Simulation summary

According to r2SCAN, the (Ba_Ta + Ta_Ba) defect complex in Ta₄Ba₃O₁₂ (Im3̄m) (charge: 0) (remark: ends as another defect, in which an exchanged atom lies far from the site that it was given) has an energy required to interchange two atoms on nearby lattice sites of 6.88 eV. According to r2SCAN+rVV10, the (Mg_Zn + Zn_Mg) defect complex in ZnMgTeSe (R3m) (charge: 0) has an energy required to interchange two atoms on nearby lattice sites of 0.35 eV. At the r2SCAN level, the (F_O + O_F) defect complex in KNOF₂ (Pnma) (charge: 0) (remark: ends as another defect, in which an exchanged atom lies far from the site that it was given) shows an energy required to interchange two atoms on nearby lattice sites of 0.65 eV. According to r2SCAN, the (Al_Si + Si_Al) defect complex in Al₃Co₃Si₄ (Im3̄m) (charge: 0) has an energy required to interchange two atoms on nearby lattice sites of 0.17 eV. According to r2SCAN, the (Cu_Ir + Ir_Cu) defect complex in Ir₂CuO₆ (P4₂/mnm) (charge: 0) has an energy required to interchange two atoms on nearby lattice sites of 0.60 eV. According to r2SCAN, the (Cr_N + N_Cr) defect complex in rock-salt CrN (Fm3̄m) (charge: 0) has an energy required to interchange two atoms on nearby lattice sites of 14.49 eV. According to r2SCAN, the (C_N + N_C) defect complex in Ti₅CN₄ (R3̄m) (charge: 0) has an energy required to interchange two atoms on nearby lattice sites of -0.23 eV. According to r2SCAN, the (Bi_Sr + Sr_Bi) defect complex in monoclinic BiSrO₃ (charge: 0) has an energy required to interchange two atoms on nearby lattice sites of 0.57 eV.